First-principles data

| crystal | space group | method | bulk modulus B$_0$ [GPa] |
|---|---|---|---|
| trigonal BaMgIrO$_6$ | P312, no. 149 | DFT (r2SCAN) | 72 |
| hexagonal Ni$_3$Cu$_4$Ge$_2$ | P-62m, no. 189 | DFT (r2SCAN) | 172 |
| Hf2Pt9Ga | P4/mmm | DFT (r2SCAN) | 244 |
| rhombohedral LaBiO$_3$ | R-3, no. 148 | DFT (r2SCAN) | 54 |
| cubic Sr$_4$NiSb$_3$O$_{12}$ | Im-3m, no. 229 | r²SCAN+U | 148 |
| orthorhombic Y$_3$C | Immm, no. 71 | r²SCAN+rVV10 | 59 |
| orthorhombic La$_2$MnIr$_2$ | Immm, no. 71 | DFT (r2SCAN) | 98 |
| rhombohedral Th$_3$PN$_3$ | R-3, no. 148 | DFT (r2SCAN) | 108 |
| monoclinic Ba$_2$SiO$_2$S$_2$ | P2$_1$/m, no. 11 | DFT (r2SCAN) | 44 |
| La2ScZrP4 | P2/m | DFT (r2SCAN) | 96 |
| YMg3Cu2 | P63/mmc | DFT (r2SCAN) | 60 |
| Sc3Pd4Al | I4/mmm | DFT (r2SCAN) | 130 |